{"compound": "Zr2Sn3S5Se5", "space_group": "P3m1", "system": "Br substituting for Se (site 5 of 5), 1 in 15", "method": "rVV10", "remark": "doubtful", "total magnetization of the cell [μB]": 0.405, "largest single-site spin moment (m_max) [μB]": 0.071}
{"compound": "LaRu2AlO6", "space_group": "Pmn2_1", "system": "substitutional Ba on the La site (Ba_La), 1 in 4", "method": "N12", "electronic DOS in a window of about ±0.4 eV centered on the Fermi energy [states/eV per atom]": 0.664}
{"compound": "Zr4CoPt", "space_group": "P4/mcc", "system": "(101) surface plane, 4.1 Å film", "method": "DFT-r2SCAN", "electron work function [eV]": 3.48}
{"compound": "AlB2-type scandium diboride", "system": "substitutional Ba on the Sc site (Ba_Sc), 1 in 8", "method": "DFT-PBEsol", "electronic DOS in a window of about ±0.4 eV centered on the Fermi energy [states/eV per atom]": 0.375}
{"compound": "FePd2Ni5", "space_group": "C2/m", "method": "DFT-r2SCAN", "total magnetic moment per atom [μ_B/atom]": 0.90}
{"compound": "Y4CoCuS2", "space_group": "Pm", "method": "MACE-MPA-0 (machine-learned potential)", "mixing energy relative to Y2CuS and Y2CoS in the Cmcm structure [meV/atom]": 4.149}
{"compound": "Au2Cu3In", "space_group": "P-62m", "system": "(10-10) surface plane, 8.5 Å film", "method": "r2SCAN+SOC", "remark": "doubtful: it includes the strain energy of another functional's geometry", "γ_surf [J/m2]": 1.08}
{"compound": "yttrium scandate", "space_group": "Imma", "system": "substitutional Ba on the Y site (Ba_Y), 12.5% Ba", "method": "DFT-HSE06", "theoretical width of the largest electronic gap close to EF [eV]": 3.969, "theoretical electronic gap between occupied and empty levels [eV]": 1.445, "total magnetization of the cell [μB]": 1, "largest single-site spin moment (m_max) [μB]": 0.790, "expt.": "YScO3 (phase not stated): band gap = 5.8 eV (film, co-sputtered on Ge)"}